* (10-11) ZnAu4 surface [R-3m], slab thickness = 10.0 Å: TM (remark: doubtful: it includes the strain energy of another functional's geometry) surface energy γ 1.35 J m⁻²
* CrMn2C [Cmcm], (110) surface, 12.6 Å film: MACE-MPA-0 (machine-learned potential) surface energy γ 3.11 J m⁻²
* UPt3 [P63/mmc], (0001) surface, 7.4 Å film: hybrid DFT (HSE06) (remark: doubtful: it includes the strain energy of another functional's geometry) surface energy γ 1.06 J m⁻²
* (110) Zn2CaSr3 surface [P4/mmm], slab thickness = 5.5 Å: vdW-DF3-opt1 (remark: doubtful: it includes the strain energy of another functional's geometry) surface energy γ 0.54 J m⁻²
* (100) zinc diphosphide surface [Pna21], slab thickness = 18.4 Å: MS-PBEl (remark: doubtful: it includes the strain energy of another functional's geometry) surface energy γ 0.47 J m⁻²
* Sr2InSn [P21/m], (100) surface, 12.5 Å film: DFT-PBEsol surface energy γ 0.71 J m⁻²
* (11-20) ScAcTeO6 surface [P312], slab thickness = 5.4 Å: hybrid DFT (HSE06) surface energy γ 1.13 J m⁻²
* (100) FeMn2 surface [C2/m], slab thickness = 13.0 Å: DFT-PBEsol (remark: doubtful) surface energy γ 3.66 J m⁻²
* La6Co2N [C2/m], (110) surface, 3.7 Å film: r2SCAN+rVV10+SOC (remark: doubtful: it includes the strain energy of another functional's geometry) surface energy γ 0.83 J m⁻²
* (110) gadolinium niobate surface [C2/c], slab thickness = 4.8 Å: DFT-PBEsol surface energy γ 1.05 J m⁻²
* (10-10) CoIr2Sc3 surface [P-3m1], slab thickness = 7.7 Å: hybrid DFT (HSE06) (remark: doubtful: it includes the strain energy of another functional's geometry) surface energy γ 2.17 J m⁻²
* In4AlPAs4 [I-4m2], (100) surface, 6.3 Å film: PET-MAD-S 1.6 (machine-learned potential) surface energy γ 0.70 J m⁻²
* (100) AgPd2Sr2 surface [P4/mbm], slab thickness = 11.1 Å: WC (remark: doubtful: it includes the strain energy of another functional's geometry) surface energy γ 0.96 J m⁻²
* (010) NiPd2 surface [Immm], slab thickness = 9.2 Å: MEAM (force field) surface energy γ 1.73 J m⁻²
* (010) PtSn4-type Sn4Ir surface, slab thickness = 5.7 Å: DFT-PBEsol surface energy γ 0.62 J m⁻²
* (010) InVF3 surface [C2/m], slab thickness = 8.0 Å: DFT (r2SCAN) surface energy γ 0.44 J m⁻²
* CdGeO3 [C2/c], (001) surface, 10.5 Å film: MACE-MPA-0 (machine-learned potential) surface energy γ 0.75 J m⁻²
* (110) NbHf2CN2 surface [I4mm], slab thickness = 11.2 Å: rMS-RPBEl (remark: doubtful: it includes the strain energy of another functional's geometry) surface energy γ 1.38 J m⁻²
* (100) Al2FeMn surface [I-4m2], slab thickness = 7.2 Å: DFT (LDA) (remark: doubtful: it includes the strain energy of another functional's geometry) surface energy γ 2.40 J m⁻²
* (010) BiAs3Se6 surface [P21/m], slab thickness = 3.8 Å: PET-OMAD-S (machine-learned potential) surface energy γ 0.21 J m⁻²
* (0001) In6Au7Sb2 surface [P-3m1], slab thickness = 18.7 Å: PET-OMAD-S (machine-learned potential) surface energy γ 0.41 J m⁻²
* Mg4YAg [Pmma], (001) surface, 7.6 Å film: PET-MAD-S 1.6 (machine-learned potential) surface energy γ 0.98 J m⁻²
* (110) half-Heusler IrTiAs surface [F-43m], slab thickness = 4.2 Å: r2SCAN+SOC surface energy γ 1.87 J m⁻²
* (010) Zn5Co2La surface [Immm], slab thickness = 7.2 Å: HSE12s (remark: doubtful: it includes the strain energy of another functional's geometry) surface energy γ 1.15 J m⁻²